First-principles data

hydroxylated (010) face of beta-Ga2O3, originally bearing 5.8 terminal and 5.8 bridging OH per square nanometer, of which 2.9 per square nanometer are replaced by chlorine, 1.37 nm² cell by r²SCAN+rVV10 (remark: from a provisional projection) => Cl-Ga ICOHP (avg.), added Cl attached to 1 Ga -6.20 eV, ⟨ICOBI⟩(Cl–Ga), added Cl, CN_Ga = 1 0.76
GaN(10-10) slab with 2.0 HCl per nm² adsorbed on its originally bare surface, 0.99 nm² cell by r²SCAN+rVV10 (remark: from a provisional projection) => Cl-Ga ICOHP (avg.), added Cl attached to 1 Ga -6.81 eV, ⟨ICOBI⟩(Cl–Ga), added Cl, CN_Ga = 1 0.85